DFT results

## MgAu₆In (P6̄m2), neutral gold self-interstitial, 24-atom supercell
HSE results
average DOS within approximately ±0.4 eV of the Fermi level: 0.242 states/eV per atom

## La2PdPtSi2 (Pc)
BEEF-vdW results
average DOS within approximately ±0.4 eV of the Fermi level: 0.660 states/eV per atom